HSEsol run on NiO₂ (space group P6₃mc), nanosheet, 4-layer slab finished: theoretical direct band gap = 2.821 eV